Vanadium incorporated on the carbon sublattice in 3C-SiC (charge state +3, V relaxed off-center, resembling an interstitial–vacancy pair) was studied in r²SCAN + T-matrix (remark: not checked against measurements; the defect's scattering is probably a little low; a weak resonance can come from the cell's size), where its ν_res for phonon scattering equals 4.5 THz.